## ZrTaTc2 [Fm-3m]
DFT-r2SCAN results
shear modulus: 99 GPa
Young's modulus: 258 GPa

## Hf2RuAl3 [P6_3/mmc]
DFT-r2SCAN results
shear modulus: 101 GPa
Young's modulus: 249 GPa

## RbNi5Sb3 [Cmcm]
DFT-r2SCAN results
shear modulus: 33 GPa
Young's modulus: 88 GPa

## NaAl(AsO4)F [C2/c]
r2SCAN+rVV10 results
shear modulus: 65 GPa
Young's modulus: 162 GPa